First-principles data

1. beta-silicon nitride, silicon monovacancy, charge -1, spin 1/2, about C1 symmetry, nucleus: Si with 4 N at 1.73 to 1.74 Å, 3.92 Å from the atom with the most spin: hybrid DFT (HSE06) site spin magnetisation (Voronoi-cell integration) 0.003 electrons, d-orbital spin population in the atom's PAW sphere 0.002 electrons
2. a-InGaZnO₄, O atom (bonded to 1 In and 2 Ga; 1.71 Å from the defect) at interstitial H (charge -1; as a hydroxyl; nearest metals Zn at 2.5 Å, Ga at 2.6 Å, Ga at 2.6 Å, Zn at 2.7 Å and In at 3.0 Å): DFT (r2SCAN) (remark: such values missed their lab check; a learned potential made the glass; it may ionize in a larger cell; metals trap two of the electrons, and in HSE06 such forms are almost never as stable as charge +1; includes a lasting rearrangement of the glass) nuclear quadrupole coupling constant C_Q of ¹⁷O -4.83 MHz, η (EFG) 0.59
3. aqueous Si-N bond scission in Si(NH₂)₂(OH)-NHSiH₃ (a cluster representing silicon nitride) by HF in the presence of H₃O⁺, 3 further explicit waters, etchant at 1 mol/L, its parts already together, associative path: ωB97M-V/C-PCM//B3LYP-D4 (remark: this method missed its lab check) relative Gibbs energy of TS4 (3 H transfers, 25 °C, separated reactants taken as zero) -75.5 kJ/mol, Gibbs free energy change from the separated reactants to the fourth intermediate (an adduct) at 25 °C -146.7 kJ/mol, relative free energy ΔG of the Si–N bond-breaking transition state TS5 at 25 °C (separated reactants taken as zero) -120.8 kJ/mol, relative free energy of the product complex (PC) at 25 °C, with the sum of the isolated reactants set to zero -155.1 kJ/mol
4. SiO₂(101) (α-cristobalite, single SiOH: 4.9 nm⁻²), Hf atom (in Cl2Hf; bonded to 2 Cl, and to 2 O of the surface) of the adsorbed product of the step O-H* + O-HfCl3* → (O)2HfCl2* + HCl (earlier: HfCl4 binds at O-H and loses Cl as HCl), coverage 0.61 per nm²: HSE06 ΔSCF on r2SCAN+rVV10 geometries (remark: its lab check passed, but had no case like this; its calibration, in a metal, may not carry over; the product may have lower forms; less sure for a transition metal in a compound) Hf 4f7/2 BE (vs. E_vac of the adsorbate-free surface, one-point calibration to experiment) 23.32 eV
5. rock-salt-structured MgO with Mg-site Be substitution (2 in 16 f.u.), one quasi-random cell, (001) film at -1% biaxial strain, space group P1, pseudocubic axes a ≤ b: DFT-LDA (remark: the same calculation in PBEsol on the r2SCAN+rVV10 structure missed its lab check) clamped-ion permittivity ε∞,a 3.12, high-frequency dielectric constant along b 3.14, cc component of the high-frequency dielectric tensor ε∞ 3.15
6. amorphous In-Ga-Zn oxide (In:Ga:Zn = 1:2:1), O atom (of a hydroxyl; neighbours Zn at 2.02 Å (which has 5 O), Zn at 2.19 Å (4 O), In at 2.21 Å (5 O); H at 0.978 Å; 0.98 Å from the defect) at interstitial H (charge +1; as a hydroxyl; nearest metals Zn at 2.3 Å, Ga at 2.5 Å, In at 2.7 Å, Zn at 2.8 Å and Ga at 3.0 Å), 1 eV broadening, energy scale calibrated to ZnO's measured peak: LAK with a full core hole on r2SCAN geometries (remark: such values missed their lab check; a learned potential made the glass; includes a lasting rearrangement of the glass) O K-edge absorption onset at a cross section of 0.25 Mb 533.72 eV, centroid energy of the O K-edge absorption spectrum between 528 and 548 eV 539.44 eV, O K-edge NEXAFS peak position (1st of 2) 536.9 eV, position of the 2nd of 2 oxygen K-edge absorption peaks 546.4 eV
7. hafnium oxide (HfO₂) [Pca2₁], hydrogen–hydrogen defect pair (Hᵢ–Hᵢ), charge +1, spin 1/2, about C1 symmetry, nucleus: O with 4 Hf at 2.11 to 2.29 Å, 2.66 Å from the atom with the most spin: hybrid DFT (HSE06) (remark: this charge is never the stable one; the electron may be partly the host's own) ¹⁷O A-tensor eigenvalue of smallest magnitude -10.2 MHz, oxygen-17 hyperfine interaction tensor eigenvalue with the middle absolute value -10.6 MHz, principal component of A(¹⁷O) with the largest absolute value -35.7 MHz, core-polarization contribution to the ¹⁷O isotropic hyperfine coupling constant 6.03 MHz
8. copper (Cu) [Fm3̄m], (111) cleavage with Ti replacing Cu atoms at the fracture plane, 4.52 Ti per nm² or 1 per 4 primitive cells of the plane, neutral cell, cut between atomic planes 2.06 Å apart: RPBE on rescaled r2SCAN geometries (remark: not checked against measurements) relaxed W_sep (total for the two surfaces) 2.32 J/m2